Computed values

## WF6 on Si-terminated tetragonal WSi2(112) with 14.5 preadsorbed F atoms per nm², slab cell with a surface area of 1.24 nm²
rev-vdW-DF2 results
remark: the surface itself rearranges; the layer rearranges into a lower form than its reference; may include a further rebuilding of the surface
length of the longest W-F bond within the adsorbed species: 1.88 angstrom